First-principles data

Calculations on the (0001) intermetallic Ba$_{2}$Pd surface (P$\bar{3}$m1) with DFT (r2SCAN) yield a work function of 2.37 eV.